According to rev-vdW-DF2//r2SCAN+rVV10, the etch step (*Si)Si(OH)3 + H2O2(g) → *Si(OH) + Si(OH)4(g) (H2O2 breaking the last Si-Si back bond; once the site has reacted with 2 H2O) on Si(100)-(2×1):H with one H on each dimer atom (surface unit cell of 1.18 nm²) (remark: not checked against measurements) has an adsorption energy before reaction (negative if bound) of -0.47 eV, a reaction energy (from the separated reactants to the separated products) of -4.84 eV, a reaction energy (from the separated reactants to the adsorbed products, before desorption) of -5.46 eV and a desorption energy of the gaseous product of 0.62 eV.
At the HSE06-D3(BJ)//r2SCAN+rVV10 level, the reaction SiMe3(NMe2) → SiMe3* + NMe2* (dissociative adsorption) on bare α-quartz SiO2(0001), closed by siloxane bridges (1.44 nm² cell) (remark: not checked against measurements) shows an adsorption energy before reaction (negative if bound) of -0.60 eV.